Fe on Ga's site next to Zn on Ga's site in wurtzite GaN in P63mc (charge 0, spin 2, about C1 symmetry, nucleus: Ga with 4 N at 1.94 to 1.99 Å, 3.19 Å from the atom with the most spin) was studied in DFT-HSE06 (remark: the isotropic part lacks core polarization), where its smallest-magnitude principal value of the ⁶⁹Ga hyperfine tensor equals 12.5 MHz, its ⁶⁹Ga principal hyperfine coupling constant (second largest in magnitude) equals 12.9 MHz and its ⁶⁹Ga A-tensor eigenvalue of largest magnitude equals 14.0 MHz.